Formula; System; Method; Remark; Result
dissociation of adsorbed CH2NHC into adsorbed CHNHC and H on Ir(111); -; RPBE//rev-vdW-DF2; -; barrier height from the adsorbed reactant to the transition state 0.75 eV
reaction Ru(C2H5)Cp(CO)2* → Ru(C2H4)Cp(CO)2* + H* on Ru(0001) precovered with 1.3 (Cp) per nm²; simulation cell of 1.59 nm² in the surface plane; r2SCAN+rVV10//rev-vdW-DF2; the same calculation in rev-vdW-DF2 missed its lab check on clean surfaces' barriers; "barrier height from the adsorbed reactant to the transition state 0.77 eV; apparent activation energy relative to the gas-phase reactant -2.47 eV; coverage-induced shift of the transition-state energy from its clean-surface value, both relative to the gas phase 0.13 eV"
the reaction Rh(acac)* → Rh* + acac* on Rh(211); acac: acetylacetonate; rev-vdW-DF2; this method missed its lab check; barrier height from the adsorbed reactant to the transition state 0.54 eV
dissociation of adsorbed AlH3Cl into adsorbed AlH3 and Cl on Mo(110); -; optB88-vdW//rev-vdW-DF2; "the same calculation in rev-vdW-DF2 missed its lab check; a bond is so stretched that an adsorbate may be little more than its pieces"; barrier height from the adsorbed reactant to the transition state 0.27 eV
TaN(10-11) surface reaction Ta(NH3)F5* → Ta(NH2)F5* + H* (ε phase, N-terminated slab); -; optB88-vdW//rev-vdW-DF2; "the same calculation in rev-vdW-DF2 missed its lab check; the barrier may be far too high, as the path may not begin at the reactant's lowest pose"; barrier height from the adsorbed reactant to the transition state 1.69 eV
scission of surface-bound COH into surface-bound OH and a carbon adatom on the Al/Rh termination of RhAl(110); -; RPBE//rev-vdW-DF2; -; barrier height from the adsorbed reactant to the transition state 1.08 eV
scission of surface-bound CH3NCH into surface-bound CH3N and CH on the Al/Sc termination of Al3Sc(111); -; r2SCAN+rVV10//rev-vdW-DF2; the same calculation in rev-vdW-DF2 missed its lab check; barrier height from the adsorbed reactant to the transition state 0.77 eV
cyclo[CCH2CH2CHCHCHCH2CH](ads) → cyclo[CCH2CHCHCHCHCH2CH](ads) + H(ads) on the Al-terminated (001) surface of θ-CuAl2; -; r2SCAN+rVV10//rev-vdW-DF2; the same calculation in rev-vdW-DF2 missed its lab check; barrier height from the adsorbed reactant to the transition state 1.34 eV
the reaction W((CH3)3CN)2(N(CH3)2)* → W((CH3)3CN)2* + N(CH3)2* on W(110); -; r2SCAN+rVV10//rev-vdW-DF2; the same calculation in rev-vdW-DF2 missed its lab check; barrier height from the adsorbed reactant to the transition state 1.01 eV
the reaction SiF3* → SiF2* + F* on Si-terminated tetragonal WSi2(112); -; rev-vdW-DF2; "this method missed its lab check; the saddle has no imaginary mode on a rigid slab"; barrier height from the adsorbed reactant to the transition state 0.39 eV
dissociation step *Al(CH3)Cl → *AlCl + *CH3 on the (111) facet of Cu; -; RPBE//rev-vdW-DF2; -; barrier height from the adsorbed reactant to the transition state 0.87 eV
the reaction CH3CO* → CH3C* + O* on Al-terminated RuAl(100); -; rev-vdW-DF2; this method missed its lab check; barrier height from the adsorbed reactant to the transition state 0.67 eV
reaction NbCp(CO)3* → NbCp(CO)2* + CO* on Si-terminated NbSi2(10-12); -; r2SCAN+rVV10//rev-vdW-DF2; "the same calculation in rev-vdW-DF2 missed its lab check; the surface itself rearranges; the barrier may be too low, as DFT didn't follow the whole path; the barrier may be far too high, as the path may not begin at the reactant's lowest pose; an earlier saddle may be higher"; barrier height from the adsorbed reactant to the transition state 0.46 eV
bond scission in Mo(HCl)NCl4* to give MoNCl4* and HCl* on a β-Mo2N(001) slab terminated by Mo and N atoms; -; optB88-vdW//rev-vdW-DF2; "the same calculation in rev-vdW-DF2 missed its lab check; only an estimate, as no saddle converged"; barrier height from the adsorbed reactant to the transition state 0.25 eV
splitting of chemisorbed CH2 into adsorbed CH and a hydrogen adatom on Al-terminated Al3Ta(110); -; RPBE//rev-vdW-DF2; -; barrier height from the adsorbed reactant to the transition state 1.09 eV
SiF3CH3* dissociation to CH3* and SiF3* on the silicon-terminated (021) surface of C49-phase TiSi2 (a < c < b setting); -; rev-vdW-DF2; this method missed its lab check; "barrier height from the adsorbed reactant to the transition state 1.83 eV; apparent activation energy relative to the gas-phase reactant 1.55 eV"